Cs2ZnCl4 [I4/mmm] was studied in PBEsol+D3, where its C33 equals 41.65 GPa, its C44 equals 3.64 GPa, its VRH Poisson's ratio equals 0.333, its polycrystalline longitudinal sound velocity equals 3.036 km/s, its isotropic aggregate VS equals 1.518 km/s and its Debye temperature from elastic constants equals 163.7 K.

Na2TiF6 [P-62m, no. 189] was studied in PBEsol, where its C33 equals 112.0 GPa, its C44 equals 21.73 GPa, its VRH Poisson's ratio equals 0.304, its polycrystalline longitudinal sound velocity equals 5.213 km/s, its isotropic aggregate VS equals 2.767 km/s and its Debye temperature from elastic constants equals 420.3 K.

Within PBEsol, Ag2Pd3Zn [P4/mmm, no. 123] is found to have a C33 of 178.0 GPa, a C44 of 89.04 GPa, a Drude plasma energy ħω_p averaged over directions of 6.366 eV, an ab-plane unscreened plasma frequency of 6.495 eV, a Drude plasma frequency for light polarized along c of 6.099 eV and a mean ρ0 × λ over crystal directions of 10.97 10⁻¹⁶ Ω m².

CrNi4 [I4/m, no. 87] was studied in HSE06, where its C33 equals 311.9 GPa, its C44 equals 141.8 GPa, its VRH Poisson's ratio equals 0.331, its polycrystalline longitudinal sound velocity equals 6.303 km/s, its isotropic aggregate VS equals 3.165 km/s and its Debye temperature from elastic constants equals 483.6 K.